{"formula": "amorphous InGaZnO4 (a-InGaZnO4)", "case": "nearest metal to an H on metal at an O vacancy holding two H (charge +2)", "xc": "HSE06 ΔSCF on r2SCAN geometries", "remark": "not checked against measurements; a learned potential made the glass; without the cell's charged background, about 0.2 eV higher per unit of positive charge; some sites aren't minima in HSE06", "In 3d BE shift vs. the defect-free film's In mean (average of 4 In sites) [eV]": 0.28, "lowest In 3d binding energy shift among 4 In sites with respect to the In average in the defect-free film [eV]": 0.00, "maximum ΔEB(In 3d) over 4 In-occupied sites, referenced to the mean for In in the defect-free film [eV]": 0.55}